Calculated properties

## coesite (SiO2) (space group C2/c, No. 15), +1% (100) biaxial strain
HSE06 results
E_onset (α = 10 μm⁻¹): 9.321 eV
spectral reflectance at 589 nm: 4.567 %
optical constant n at 589 nm: 1.544
absorption index k at 589 nm: 0.000
optical constant n at 193 nm: 1.644
absorption index k at 193 nm: 0.000
lab value: unstrained SiO2 (coesite, monoclinic, C2/c): refractive index 1.599 (at 589 nm)

## Pb4ZnS2Se3 (space group R-3m, No. 166)
MS-PBEl results
directionally averaged hole effective mass (harmonic mean): 0.139 m_0